{"formula": "Al2NP", "sg": "R3m", "case": "+1% uniaxial strain along [11-20]", "xc": "PBE0", "computed smallest direct gap [eV]": 0.821}
{"formula": "NiCrBi₂O₆", "sg": "#99", "xc": "SevenNet-0 (machine-learned potential)", "remark": "without LO-TO splitting", "highest-frequency Γ mode without LO–TO splitting [1/cm]": 705}
{"formula": "HfSe₂", "case": "isolated sheet", "xc": "LDA", "CBM depth below vacuum [eV]": 5.25}
{"formula": "Ni₆VNb", "sg": "#12", "case": "ε_[001] = -2%, uniaxial", "xc": "PBE", "density of states within about 0.2 eV of the Fermi energy [states/eV per atom]": 0.536}